chalcopyrite MgSnAs$_{2}$, (1 1 0)-oriented surface, 6.5-Å-thick slab; PBE; IP: 5.09 eV
In2NAs in R3m, Sn substituting for In (3-fold site), 1 in 14; PBEsol; a-axis lattice constant: 3.876 Å; c lattice constant: 19.72 Å; doped-site bond distance d$_{avg}$, averaged over the 3 nearest neighbours: 2.361 Å; ΔV$_{atom}$/V$_{atom}$: 0.659 %